DFT results

Compound & Space group & System & Method & Result \\
\hline
Pu$_2$Rh$_2$In & P4/mbm & (100)-oriented surface, film thickness 3.7 Å & PBEsol & surface energy γ 1.47 J m-2 \\
SrMg$_2$Pd & Cmcm & H$_{i}^{×}$ center, 32 atoms per supercell & PBEsol & DOS near E$_F$ (about ±0.4 eV) 0.526 states/eV per atom \\
La$_2$Rh$_4$CuSn$_3$ & P$\bar{4}$m2 & Sn$_{Rh}^{×}$ center (site 3 of 3), 30 atoms per supercell, pure elements as reference & r²SCAN & energy of formation 0.76 eV \\
Co$_4$Si$_5$ & P2$_1$/m & Fe$_{Co}$ center (site 1 of 4), substitution level 1/16 & HSE06 & substitution energy E$_{sub}$ 1.38 eV \\
Sr$_2$CuO$_2$At & R$\bar{3}$m & Ni$_{Cu}$ center, substitution level 1/4 & HSE06 & computed electronic gap between occupied and empty levels 2.423 eV; net spin magnetization integrated over the cell 1 μ_B; highest spin moment of any atom 0.938 μ_B \\
Mg$_3$Rh$_2$Zn$_4$ & C2/m & (100)-oriented surface, film thickness 4.2 Å & BLYP & computed E$_{gap}$ 0.00 eV \\
Ta$_2$CrFe$_3$ & R$\bar{3}$m & Fe$_{Cr}^{×}$ center, 24 atoms per supercell & r²SCAN & DOS near E$_F$ (about ±0.4 eV) 0.809 states/eV per atom; DOS spin polarization near E$_F$ 23.06 %; net spin magnetization integrated over the cell 29.7 μ_B; highest spin moment of any atom 2.466 μ_B \\
Ba$_2$SrMg & P4mm & (110)-oriented surface, film thickness 15.0 Å & MACE-MPA-0 (machine-learned potential) & surface energy γ 0.31 J m-2 \\